Crystal, Case, Method, Remark, Result
N vacancy near the interface of SiO2 on Si3N4 (model 2), "2.2 Å into the amorphous Si3N4 from interface 2, at a site bonded to 3 Si", HISS, one site in one model; the same calculation in HSE06 missed its lab check, thermodynamic charge-state transition energy (+1/-1) measured from the valence band top of amorphous Si3N4 3.45 eV
H_i point defect near the interface of a-Al2O3 on a-Si3N4, "3.8 Å into the amorphous Si3N4 from interface 2, bonded to 1 N at charge +1, bonded to 1 Si at charge -1", HSE06, one site in one model; not converged with the cell's size; its depth differs with its charge; this method missed its lab check, "thermodynamic charge-state transition energy (+1/-1) measured from the valence band top of amorphous Si3N4 2.03 eV; E_C − E_t (+1/-1, a-Si3N4) 2.41 eV; thermodynamic charge-state transition energy (+1/-1) measured from the valence band top of amorphous Al2O3 4.16 eV; E_C − E_t (+1/-1, a-Al2O3) 1.28 eV"